DFT results

When SrFeF4 in I4/mcm, tetragonal is calculated with r²SCAN+U, the average phonon frequency of the Sr atoms is 148 cm-1, the average phonon frequency of the Fe atoms is 198 cm-1 and the average phonon frequency of the F atoms is 255 cm-1. We ran DFT (r2SCAN) on chalcopyrite-type zinc germanium phosphide and found that its average phonon frequency of the Zn atoms is 156 cm-1, its average phonon frequency of the Ge atoms is 198 cm-1 and its average phonon frequency of the P atoms is 314 cm-1. We ran r²SCAN+U+rVV10 on SnMoO2 in P2/c, monoclinic and found that its average phonon frequency is 287 cm-1, its θD (from mean phonon frequency) is 551 K, its maximum phonon gap is 68 cm-1, its zero-point vibrational energy (ZPVE) is 53.5 meV per atom and its constant-volume specific heat capacity at 298 K is 0.334 J/g·K. When HfCoP in Pnma is calculated with DFT (r2SCAN), the average phonon frequency is 234 cm-1, the θD (from mean phonon frequency) is 449 K, the maximum phonon gap is 69 cm-1, the zero-point vibrational energy (ZPVE) is 43.5 meV per atom and the constant-volume specific heat capacity at 298 K is 0.247 J/g·K. When ScGeSbO6 in P42nm, tetragonal is calculated with DFT (r2SCAN), the average phonon frequency of the Sc atoms is 298 cm-1, the average phonon frequency of the Ge atoms is 267 cm-1, the average phonon frequency of the Sb atoms is 240 cm-1 and the average phonon frequency of the O atoms is 480 cm-1. We ran r²SCAN+U on Ba3CrSn2O9 in C2/m, monoclinic and found that its average phonon frequency of the Ba atoms is 117 cm-1, its average phonon frequency of the Cr atoms is 292 cm-1, its average phonon frequency of the Sn atoms is 216 cm-1 and its average phonon frequency of the O atoms is 378 cm-1. When M-type gadolinium tantalate in C2/c, monoclinic is calculated with DFT (r2SCAN), the average phonon frequency of the Gd atoms is 139 cm-1, the average phonon frequency of the Ta atoms is 184 cm-1 and the average phonon frequency of the O atoms is 451 cm-1. We ran r²SCAN+rVV10 on CuMnInSe3 in Cm, monoclinic and found that its average phonon frequency is 143 cm-1, its θD (from mean phonon frequency) is 274 K, its maximum phonon gap is 9 cm-1, its zero-point vibrational energy (ZPVE) is 26.5 meV per atom and its constant-volume specific heat capacity at 298 K is 0.303 J/g·K. We ran DFT (r2SCAN) on Rb2NbF6 in P-3m1, trigonal and found that its average phonon frequency of the Rb atoms is 79 cm-1, its average phonon frequency of the Nb atoms is 243 cm-1 and its average phonon frequency of the F atoms is 251 cm-1. We ran DFT (r2SCAN) on Y5N in R-3m and found that its average phonon frequency of the Y atoms is 125 cm-1 and its average phonon frequency of the N atoms is 344 cm-1. We ran r²SCAN+rVV10 on K2SnAs2S6 in P-3, trigonal and found that its average phonon frequency of the K atoms is 108 cm-1, its average phonon frequency of the Sn atoms is 136 cm-1, its average phonon frequency of the As atoms is 173 cm-1 and its average phonon frequency of the S atoms is 225 cm-1. We ran r²SCAN+rVV10 on Cs2BeCrS4 in Fddd, orthorhombic and found that its average phonon frequency of the Cs atoms is 57 cm-1, its average phonon frequency of the Be atoms is 436 cm-1, its average phonon frequency of the Cr atoms is 271 cm-1 and its average phonon frequency of the S atoms is 222 cm-1. When Fr3Fe2Cl9 in P63/mmc is calculated with r²SCAN+U+rVV10, the average phonon frequency of the Fr atoms is 45 cm-1, the average phonon frequency of the Fe atoms is 189 cm-1 and the average phonon frequency of the Cl atoms is 162 cm-1. We ran DFT (r2SCAN) on AgCuSc2O4 in P-6m2, hexagonal and found that its average phonon frequency of the Ag atoms is 108 cm-1, its average phonon frequency of the Cu atoms is 155 cm-1, its average phonon frequency of the Sc atoms is 273 cm-1 and its average phonon frequency of the O atoms is 446 cm-1. We ran DFT (r2SCAN) on copper magnesium tin selenide (Cu2MgSnSe4) in P-42m, tetragonal and found that its average phonon frequency is 150 cm-1, its θD (from mean phonon frequency) is 288 K, its maximum phonon gap is 44 cm-1, its zero-point vibrational energy (ZPVE) is 27.9 meV per atom and its constant-volume specific heat capacity at 298 K is 0.323 J/g·K. When Li2WO3(TeO3) in P21/c, monoclinic is calculated with DFT (r2SCAN), the average phonon frequency of the Li atoms is 349 cm-1, the average phonon frequency of the W atoms is 191 cm-1, the average phonon frequency of the Te atoms is 183 cm-1 and the average phonon frequency of the O atoms is 452 cm-1. We ran DFT (r2SCAN) on K2Li(NH2)3 in P42/m, tetragonal and found that its average phonon frequency of the K atoms is 119 cm-1, its average phonon frequency of the Li atoms is 371 cm-1, its average phonon frequency of the N atoms is 376 cm-1 and its average phonon frequency of the H atoms is 1522 cm-1. We ran r²SCAN+U on AgCo2F6 in P-1 and found that its average phonon frequency is 240 cm-1, its θD (from mean phonon frequency) is 460 K, its maximum phonon gap is 0 cm-1, its zero-point vibrational energy (ZPVE) is 44.6 meV per atom and its constant-volume specific heat capacity at 298 K is 0.581 J/g·K. We ran DFT (r2SCAN) on Ba4Nb2TeO12 in R3m and found that its average phonon frequency of the Ba atoms is 106 cm-1, its average phonon frequency of the Nb atoms is 255 cm-1, its average phonon frequency of the Te atoms is 251 cm-1 and its average phonon frequency of the O atoms is 401 cm-1. We ran r²SCAN+rVV10 on Bi2MgTe4 in R-3m, rhombohedral and found that its average phonon frequency of the Bi atoms is 71 cm-1, its average phonon frequency of the Mg atoms is 172 cm-1 and its average phonon frequency of the Te atoms is 91 cm-1. When SbS2 in C2/m is calculated with r²SCAN+rVV10, the average phonon frequency of the Sb atoms is 103 cm-1 and the average phonon frequency of the S atoms is 228 cm-1. When NiCo4S8 in F-43m, cubic is calculated with DFT (r2SCAN), the average phonon frequency of the Ni atoms is 209 cm-1, the average phonon frequency of the Co atoms is 207 cm-1 and the average phonon frequency of the S atoms is 276 cm-1. When Bi2(SeO3)2(SeO4) in C2/c is calculated with DFT (r2SCAN), the average phonon frequency of the Bi atoms is 94 cm-1, the average phonon frequency of the Se atoms is 280 cm-1 and the average phonon frequency of the O atoms is 412 cm-1. We ran r²SCAN+U on Cu2NiF5 in Cmcm, orthorhombic and found that its average phonon frequency is 234 cm-1, its θD (from mean phonon frequency) is 448 K, its maximum phonon gap is 10 cm-1, its zero-point vibrational energy (ZPVE) is 43.5 meV per atom and its constant-volume specific heat capacity at 298 K is 0.627 J/g·K.